Calculated properties

formula; symmetry; theory; result
Al1 Au1 Dy1; Pnma; r²SCAN; N(EF) including spin-orbit coupling 0.51 per eV per atom
Au1 In5 Rh4; P4/mmm; r²SCAN; N(EF) including spin-orbit coupling 0.35 per eV per atom
Au1 In1 Pd1 Zn1; F-43m; r²SCAN; N(EF) including spin-orbit coupling 0.28 per eV per atom
Sc8Ge3SbTe4; R-3m; r²SCAN; N(EF) including spin-orbit coupling 0.21 per eV per atom
Ir3 Nd1; R-3m; r²SCAN; N(EF) including spin-orbit coupling 0.76 per eV per atom
B4 La1 Os4; P42/n; r²SCAN; "N(EF) including spin-orbit coupling 0.66 per eV per atom; SOC-corrected cohesive energy 7.07 eV atom⁻¹"
Al1 Co1 Mn1 Pt1; F-43m; r²SCAN; "N(EF) including spin-orbit coupling 0.21 per eV per atom; SOC-corrected cohesive energy 4.85 eV atom⁻¹"
Ta1 V6 W5; Immm; r²SCAN; "N(EF) including spin-orbit coupling 1.00 per eV per atom; SOC-corrected cohesive energy 6.16 eV atom⁻¹"